Calculated properties

r²SCAN run on Sc2FeSiSn [C2/m], neutral Si interstitial, 30-atom cell, from the pure elements (remark: doubtful: it includes the strain energy of another functional's geometry) finished: defect formation enthalpy ΔHf = 1.78 eV
r²SCAN run on rhombohedral NiPdCo3 [R3m], iron at the cobalt position (FeCo) (next to 9 Co and 3 Ni), 8.33% Fe doping (remark: doubtful: differences from other cells or methods may come from unequal k-meshes, smearings or other settings) finished: total magnetization of the cell = 27.15 μB
LAK run on tetragonal rubidium hexaiodopalladate [I4/m] finished: calculated VBM–CBM gap = 0.53 eV
rVV10 run on UIr2Si2 [P4/nmm], (100) surface, 6.1 Å film (remark: not the ground state; doubtful: it includes the strain energy of another functional's geometry) finished: surface energy σ = 1.92 J/m²